DFT results

monoclinic hafnium oxide (P2_1/c), As_O defect, on the O site with 3 Hf neighbours at a mean 2.08 Å, net spin 1 μB at charge 0 and 0 μB at charge -1 by DD-r2SCAN (remark: one charge is never the lowest (negative U); such values missed their lab check) => ΔE_rel at q = 0, initial geometry q = -1 0.94 eV, Huang–Rhys factor for lattice relaxation after the charge-state change -1 → 0, evaluated in charge state 0 25, effective phonon frequency ħΩ for charge state 0 in the 0/-1 configuration coordinate diagram 31 meV, ΔE_rel at q = -1, initial geometry q = 0 0.97 eV, Huang–Rhys factor for lattice relaxation after the charge-state change 0 → -1, evaluated in charge state -1 25, effective phonon frequency ħΩ for charge state -1 in the 0/-1 configuration coordinate diagram 32 meV
diamond cubic silicon, Nb_i defect, net spin 1 μB at charge 0 and 0 μB at charge -1 by DD-r2SCAN (remark: such values missed their lab check) => ΔE_rel at q = 0, initial geometry q = -1 0.07 eV, Huang–Rhys factor for lattice relaxation after the charge-state change -1 → 0, evaluated in charge state 0 2.9, effective phonon frequency ħΩ for charge state 0 in the 0/-1 configuration coordinate diagram 25 meV, ΔE_rel at q = -1, initial geometry q = 0 0.07 eV, Huang–Rhys factor for lattice relaxation after the charge-state change 0 → -1, evaluated in charge state -1 2.6, effective phonon frequency ħΩ for charge state -1 in the 0/-1 configuration coordinate diagram 27 meV
beta-Si3N4 (P63/m), C on N's site, on the N site with 3 Si neighbours at a mean 1.73 Å, net spin 0 μB at charge +1 and 1 μB at charge 0 by DD-r2SCAN (remark: such values missed their lab check) => ΔE_rel at q = +1, initial geometry q = 0 1.20 eV, ΔE_rel at q = 0, initial geometry q = +1 3.74 eV
wurtzite aluminum nitride (P6_3mc), Va_N defect, net spin 1 μB at charge 0 and 0 μB at charge -1 by DD-r2SCAN (remark: the spin is unsure; a lower electronic state was found; such values missed their lab check) => ΔE_rel at q = 0, initial geometry q = -1 0.88 eV, Huang–Rhys factor for lattice relaxation after the charge-state change -1 → 0, evaluated in charge state 0 15, effective phonon frequency ħΩ for charge state 0 in the 0/-1 configuration coordinate diagram 50 meV, ΔE_rel at q = -1, initial geometry q = 0 0.86 eV, Huang–Rhys factor for lattice relaxation after the charge-state change 0 → -1, evaluated in charge state -1 15, effective phonon frequency ħΩ for charge state -1 in the 0/-1 configuration coordinate diagram 52 meV
4H-silicon carbide, Fe_i defect, net spin 2 μB at charge 0 and 1 μB at charge -1 by HISS (remark: such values missed their lab check) => ΔE_rel at q = 0, initial geometry q = -1 0.46 eV, Huang–Rhys factor for lattice relaxation after the charge-state change -1 → 0, evaluated in charge state 0 10, effective phonon frequency ħΩ for charge state 0 in the 0/-1 configuration coordinate diagram 39 meV, ΔE_rel at q = -1, initial geometry q = 0 0.50 eV, Huang–Rhys factor for lattice relaxation after the charge-state change 0 → -1, evaluated in charge state -1 11, effective phonon frequency ħΩ for charge state -1 in the 0/-1 configuration coordinate diagram 40 meV
InGaZnO4 (P2/m), Os on Ga's site, with its cations ordered, net spin 2 μB at charge +1 and 3 μB at charge 0 by HISS (remark: a lower electronic state was found; such values missed their lab check) => ΔE_rel at q = +1, initial geometry q = 0 1.41 eV, Huang–Rhys factor for lattice relaxation after the charge-state change 0 → +1, evaluated in charge state +1 29, effective phonon frequency ħΩ for charge state +1 in the +1/0 configuration coordinate diagram 45 meV, ΔE_rel at q = 0, initial geometry q = +1 1.32 eV, Huang–Rhys factor for lattice relaxation after the charge-state change +1 → 0, evaluated in charge state 0 35, effective phonon frequency ħΩ for charge state 0 in the +1/0 configuration coordinate diagram 34 meV
HfZrO4 (Pc), Pt on Hf's site, net spin 1 μB at charge -3 and 0 μB at charge -4 by r²SCAN (remark: it has rearranged away from the named sites; one charge is never the lowest (negative U); such values missed their lab check) => ΔE_rel at q = -3, initial geometry q = -4 1.35 eV, ΔE_rel at q = -4, initial geometry q = -3 1.42 eV
diamond-cubic Ge (Fd-3m), interstitial C, net spin 0 μB at charge 0 and 1 μB at charge -1 by HSE06 (remark: the spin is unsure; a lower electronic state was found; such values missed their lab check) => ΔE_rel at q = 0, initial geometry q = -1 0.78 eV, ΔE_rel at q = -1, initial geometry q = 0 0.23 eV
C (Fd-3m), Ga on C's site, net spin 1 μB at charge 0 and 0 μB at charge -1 by DD-r2SCAN (remark: such values missed their lab check) => ΔE_rel at q = 0, initial geometry q = -1 0.23 eV, Huang–Rhys factor for lattice relaxation after the charge-state change -1 → 0, evaluated in charge state 0 2.8, effective phonon frequency ħΩ for charge state 0 in the 0/-1 configuration coordinate diagram 81 meV, ΔE_rel at q = -1, initial geometry q = 0 0.26 eV, Huang–Rhys factor for lattice relaxation after the charge-state change 0 → -1, evaluated in charge state -1 2.8, effective phonon frequency ħΩ for charge state -1 in the 0/-1 configuration coordinate diagram 92 meV
β-Ga2O3 (C2/m), Cr on Ga's site, on the Ga site with 4 O neighbours at a mean 1.84 Å, net spin 0 μB at charge +3 and 1 μB at charge +2 by HISS (remark: such values missed their lab check) => ΔE_rel at q = +3, initial geometry q = +2 1.24 eV, Huang–Rhys factor for lattice relaxation after the charge-state change +2 → +3, evaluated in charge state +3 27, effective phonon frequency ħΩ for charge state +3 in the +3/+2 configuration coordinate diagram 41 meV, ΔE_rel at q = +2, initial geometry q = +3 1.29 eV, Huang–Rhys factor for lattice relaxation after the charge-state change +3 → +2, evaluated in charge state +2 28, effective phonon frequency ħΩ for charge state +2 in the +3/+2 configuration coordinate diagram 41 meV
α-quartz silica (P3_221), Na_i defect, net spin 1 μB at charge 0 and 0 μB at charge -1, in a metastable form at charge 0 by HSE06 (remark: one charge is never the lowest (negative U); such values missed their lab check) => ΔE_rel at q = 0, initial geometry q = -1 2.71 eV, Huang–Rhys factor for lattice relaxation after the charge-state change -1 → 0, evaluated in charge state 0 110, effective phonon frequency ħΩ for charge state 0 in the 0/-1 configuration coordinate diagram 21 meV, ΔE_rel at q = -1, initial geometry q = 0 2.37 eV, Huang–Rhys factor for lattice relaxation after the charge-state change 0 → -1, evaluated in charge state -1 74, effective phonon frequency ħΩ for charge state -1 in the 0/-1 configuration coordinate diagram 28 meV
alpha-alumina (R-3c), Sb_Al defect, net spin 1 μB at charge -1 and 0 μB at charge -2 by DD-r2SCAN (remark: such values missed their lab check) => ΔE_rel at q = -1, initial geometry q = -2 1.65 eV, Huang–Rhys factor for lattice relaxation after the charge-state change -2 → -1, evaluated in charge state -1 34, effective phonon frequency ħΩ for charge state -1 in the -1/-2 configuration coordinate diagram 41 meV, ΔE_rel at q = -2, initial geometry q = -1 1.58 eV, Huang–Rhys factor for lattice relaxation after the charge-state change -1 → -2, evaluated in charge state -2 32, effective phonon frequency ħΩ for charge state -2 in the -1/-2 configuration coordinate diagram 42 meV
alpha-gallium nitride, Cr_Ga defect, net spin 3 μB at charge 0 and 4 μB at charge -1 by HISS (remark: such values missed their lab check) => ΔE_rel at q = 0, initial geometry q = -1 0.82 eV, Huang–Rhys factor for lattice relaxation after the charge-state change -1 → 0, evaluated in charge state 0 13, effective phonon frequency ħΩ for charge state 0 in the 0/-1 configuration coordinate diagram 61 meV, ΔE_rel at q = -1, initial geometry q = 0 0.81 eV, Huang–Rhys factor for lattice relaxation after the charge-state change 0 → -1, evaluated in charge state -1 13, effective phonon frequency ħΩ for charge state -1 in the 0/-1 configuration coordinate diagram 56 meV
zinc-blende SiGe, Ga_Si–Va_Si, an ordered alloy, net spin 0 μB at charge -1 and 1 μB at charge -2 by HSE06 (remark: the same atoms are lower as another defect; the spin is unsure; the pair isn't bound at some charges; such values missed their lab check) => ΔE_rel at q = -1, initial geometry q = -2 0.11 eV, Huang–Rhys factor for lattice relaxation after the charge-state change -2 → -1, evaluated in charge state -1 8.8, effective phonon frequency ħΩ for charge state -1 in the -1/-2 configuration coordinate diagram 12 meV, ΔE_rel at q = -2, initial geometry q = -1 0.13 eV, Huang–Rhys factor for lattice relaxation after the charge-state change -1 → -2, evaluated in charge state -2 9.8, effective phonon frequency ħΩ for charge state -2 in the -1/-2 configuration coordinate diagram 13 meV
zinc-blende GaAs (F-43m), interstitial Ir, net spin 1 μB at charge +2 and 2 μB at charge +1 by HSE06 (remark: the spin is unsure; such values missed their lab check) => ΔE_rel at q = +2, initial geometry q = +1 0.11 eV, Huang–Rhys factor for lattice relaxation after the charge-state change +1 → +2, evaluated in charge state +2 7.4, effective phonon frequency ħΩ for charge state +2 in the +2/+1 configuration coordinate diagram 13 meV, ΔE_rel at q = +1, initial geometry q = +2 0.11 eV, Huang–Rhys factor for lattice relaxation after the charge-state change +2 → +1, evaluated in charge state +1 7.6, effective phonon frequency ħΩ for charge state +1 in the +2/+1 configuration coordinate diagram 14 meV
monoclinic ZrO2 (P21/c), Re on Zr's site, net spin 2 μB at charge -1 and 1 μB at charge -2, in a metastable form at charge -2 by r²SCAN (remark: one charge is never the lowest (negative U); one charge would lose its carrier to a band; such values missed their lab check) => ΔE_rel at q = -1, initial geometry q = -2 1.36 eV